Computed values

r²SCAN gives rhombohedral Mn3Pd5Sn2 (space group R-3m) a formation energy per atom of -0.52 eV/atom.

r²SCAN gives Mn13Ge2 (space group P-1) a formation energy per atom of -0.04 eV/atom.

r2SCAN+rVV10 predicts that orthorhombic MgCd2S3 (space group Cmc21) has a formation energy per atom of -1.07 eV/atom.

r²SCAN gives triclinic In2Ga4O9 (space group P-1) a formation energy per atom of -2.00 eV/atom.

r²SCAN predicts that monoclinic sodium yttrium oxide (NaYO2) (space group C2/c) has a formation energy per atom of -3.05 eV/atom.

r2SCAN+rVV10 predicts that BaGe2 (space group Pnma) has a formation energy per atom of -0.64 eV/atom.

r²SCAN gives monoclinic Sc2IrGe2 (space group C2/m) a formation energy per atom of -0.95 eV/atom.

r2SCAN+U predicts that MnGaF5 (space group C2/c) has a formation energy per atom of -2.92 eV/atom.

r²SCAN predicts that monoclinic Na3BN2 (space group P21/c) has a formation energy per atom of -0.65 eV/atom.

r2SCAN+rVV10 predicts that monoclinic Sn5S6 (space group C2/m) has a formation energy per atom of -0.43 eV/atom.

r²SCAN predicts that YBi(BO3)2 (space group R-3) has a formation energy per atom of -2.66 eV/atom.

r²SCAN predicts that orthorhombic Sc3CoC4 (space group Immm) has a formation energy per atom of -0.53 eV/atom.

r²SCAN predicts that tetragonal Ce5Ga2Ge (space group I4/mcm) has a formation energy per atom of -0.58 eV/atom.

r²SCAN predicts that CuNi3O6 (space group Cmmm) has a formation energy per atom of -0.94 eV/atom.

r²SCAN gives trigonal Cu4ZnAl (space group P3m1) a formation energy per atom of -0.15 eV/atom.

r2SCAN+U gives rhombohedral Mn2FeTaO6 (space group R3) a formation energy per atom of -2.39 eV/atom.

r²SCAN predicts that tetragonal Sc2Rh5BeB2 (space group P4/mbm) has a formation energy per atom of -0.88 eV/atom.

HSE06 gives Ag2B2Te3S (space group C2) a formation energy per atom of 0.01 eV/atom.

r²SCAN gives NaLiCdO2 (space group P3m1) a formation energy per atom of -1.47 eV/atom.

r²SCAN predicts that tetragonal Ca2TiO4 (space group I4/mmm) has a formation energy per atom of -2.65 eV/atom.

r²SCAN predicts that tetragonal BaYCuFeO5 (space group P4mm) has a formation energy per atom of -2.44 eV/atom.

r2SCAN+rVV10 predicts that half-Heusler ZrCoBi has a formation energy per atom of -0.43 eV/atom.

HSE06+D3 predicts that orthorhombic tetraarsenic trisulfide (As4S3) (space group Pnma) has a formation energy per atom of -0.07 eV/atom.

r²SCAN predicts that tetragonal NiHf2N2 (space group I4/mmm) has a formation energy per atom of -1.56 eV/atom.